Calculated properties

[HSE06 hybrid DFT] pseudobrookite-type magnesium dititanate, missing Ti atom (remark: further charges may be stable): charge-state transition level (2+/1+) referenced to the VBM = 0.75 eV, charge-state transition level (2+/1+) under the CBM = 3.73 eV, charge-state transition level (1+/0) referenced to the VBM = 1.29 eV, charge-state transition level (1+/0) under the CBM = 3.19 eV, charge-state transition level (0/1-) referenced to the VBM = 1.72 eV, charge-state transition level (0/1-) under the CBM = 2.76 eV
[HSE06 hybrid DFT] HgLiCsTe2 (I-4m2, No. 119), Ag-for-Hg substitution (remark: further charges may be stable): charge-state transition level (1+/1-) referenced to the VBM = 0.12 eV, charge-state transition level (1+/1-) under the CBM = 1.39 eV
[r2SCAN with HSE06 band edges] praseodymium indate perovskite, Mg-for-In substitution (remark: 4f levels left out): charge-state transition level (0/1-) referenced to the VBM = 0.62 eV, charge-state transition level (0/1-) under the CBM = 3.59 eV
[r2SCAN with HSE06 band edges] CsNaTiO3 (Cmcm), Cs vacancy (remark: further charges may be stable): charge-state transition level (0/1-) referenced to the VBM = 0.86 eV, charge-state transition level (0/1-) under the CBM = 4.30 eV